{"formula": "Co2ZrSi2", "sg": "I4/mmm", "xc": "TPSS", "average DOS within approximately ±0.2 eV of the Fermi level [states/eV per atom]": 0.497}
{"formula": "Ta7Nb", "sg": "C2/m", "xc": "GGA-PBEsol", "average DOS within approximately ±0.2 eV of the Fermi level [states/eV per atom]": 1.327}
{"formula": "ordered W3Te0.5S1.5", "sg": "Amm2", "xc": "r²SCAN+rVV10", "average DOS within approximately ±0.2 eV of the Fermi level [states/eV per atom]": 0.690}
{"formula": "ScNiBi2", "sg": "P4/nmm", "xc": "HSE", "average DOS within approximately ±0.2 eV of the Fermi level [states/eV per atom]": 0.404}
{"formula": "FePdAs", "sg": "P4/nmm", "case": "on the lattice of FePdP", "xc": "rVV10", "average DOS within approximately ±0.2 eV of the Fermi level [states/eV per atom]": 0.983, "spin polarization around the Fermi energy [%]": -78.30, "highest spin magnetic moment among all atomic sites [Bohr magnetons]": 0.958}
{"formula": "L21 UNi2In", "case": "+3.6% biaxial strain in the (001) plane, other dimensions held", "xc": "LDA", "average DOS within approximately ±0.2 eV of the Fermi level [states/eV per atom]": 1.622, "average Fermi velocity [10⁵ m/s]": 1.725, "strain energy per atom [meV/atom]": 44.19, "mean in-plane stress σ∥ (positive = tensile) [GPa]": 11.37}
{"formula": "WVSSe3", "sg": "P3m1", "xc": "LDA (VWN)", "average DOS within approximately ±0.2 eV of the Fermi level [states/eV per atom]": 0.543}
{"formula": "MgZrZn", "sg": "P4/nmm", "xc": "rSCAN", "average DOS within approximately ±0.2 eV of the Fermi level [states/eV per atom]": 0.526}